Simulation summary

formula & symmetry & case & experiment & theory & remark & surface energy [J/m²] \\
\hline
LaMg2Si2 & No. 123 & (111) slab & - & r²SCAN & - & 0.97 \\
Ni & Fm-3m & (110) surface & Ni (Fm-3m): mean surface energy 2.28 J/m² & r2SCAN+rVV10 & - & 2.91 \\
BaAlSiH & No. 156 & (01-11) slab & - & r2SCAN+rVV10 & may be polar & 1.03 \\
CaCo2Si2 & No. 139 & (105) slab, treated as non-magnetic & - & r2SCAN+rVV10 & - & 1.86 \\